Computed values

compound	symmetry	method	result
LaRuGe	I4/mmm	r2SCAN meta-GGA	real part ε_1 of the complex permittivity for 633 nm light 10; imaginary part of the dielectric constant at a wavelength of 633 nm 22
Sc2As	P4/nmm	r2SCAN meta-GGA	nearest-neighbour Sc–As distance 2.75 Å; nearest-neighbour Sc–Sc distance 2.82 Å
Ti2Au3Al	P2/m	r2SCAN meta-GGA	nearest-neighbour Au–Al distance 2.67 Å; nearest-neighbour Ti–Au distance 2.73 Å; nearest-neighbour Ti–Ti distance 2.84 Å
LiCdGaF6	P-31c	r2SCAN meta-GGA	elastic constant C11 124 GPa; elastic constant C12 56.1 GPa; elastic constant C13 62.9 GPa; elastic constant C33 109 GPa; elastic constant C44 45.3 GPa; elastic constant C15 14.4 GPa
LaNiCuAl2	P4/nmm	r2SCAN meta-GGA	Cu 3d electron count per atom (filled states) 9.7; copper 3d band centre (filled states only, Fermi level at zero) -3.33 eV; Al 3p electron count per atom (filled states) 2.3; aluminum 3p band centre (filled states only, Fermi level at zero) -2.52 eV
La2CoPdO6	P2_1/c	r²SCAN+U	elastic constant C11 248 GPa; elastic constant C12 136 GPa; elastic constant C13 135 GPa; elastic constant C22 195 GPa; elastic constant C23 120 GPa; elastic constant C33 252 GPa
Ta2Mn3Fe	P6_3/mmc	r2SCAN meta-GGA	cell volume per atom 13.6 A^3/atom
Li4Ra3As4	Immm	r²SCAN + spin-orbit coupling	SOC-induced valence-band spin splitting 0.00 meV; coefficient α of the SOC-induced valence-band spin splitting 0.00 eV Å; conduction-band spin splitting Δ_c 0.00 meV; conduction band spin splitting parameter α_c 0.00 eV Å
TaCo2Cu	I4/mmm	r²SCAN + spin-orbit coupling	MAE/V -1.02 MJ/m³; magnetocrystalline anisotropy (MCA) -0.16 meV per magnetic atom
CaMn2Si4O12	P1	r²SCAN+U	elastic constant C24 20.4 GPa; elastic constant C25 2.9 GPa; elastic constant C26 11.0 GPa; elastic constant C34 30.3 GPa; elastic constant C35 7.4 GPa; elastic constant C36 2.3 GPa
Sc(SO4)(OH)	C2/c	r2SCAN meta-GGA	formation enthalpy -2.20 eV per atom
MnRu3Al2	Cmmm	r2SCAN meta-GGA	elastic constant C11 401 GPa; elastic constant C12 105 GPa; elastic constant C13 146 GPa; elastic constant C22 399 GPa; elastic constant C23 144 GPa; elastic constant C33 353 GPa
SbXeF7	P21/c	r²SCAN + spin-orbit coupling	SOC-induced valence-band spin splitting 0.00 meV; coefficient α of the SOC-induced valence-band spin splitting 0.00 eV Å; conduction-band spin splitting Δ_c 0.00 meV; conduction band spin splitting parameter α_c 0.00 eV Å
C16H18N2Zn	P-1	r²SCAN+rVV10	hole effective mass along a direction 3° from [10−1] 4.1 m0; hole effective mass along a direction 26° from [111] 25 m0
C13H9NO5	P-1	r²SCAN+rVV10	average Bader volume per C atom 8.9 Å^3; average Bader volume per H atom 6.0 Å^3; average Bader volume per O atom 17.0 Å^3; average Bader volume per N atom 11.3 Å^3
La2Pt4GeSb3	P-4m2	r2SCAN meta-GGA	La 5d electron count per atom (filled states) 2.2; lanthanum 5d band centre (filled states only, Fermi level at zero) -2.68 eV; La 4f electron count per atom (filled states) 0.2; lanthanum 4f band centre (filled states only, Fermi level at zero) -1.84 eV; Pt 5d electron count per atom (filled states) 9.1; platinum 5d band centre (filled states only, Fermi level at zero) -3.78 eV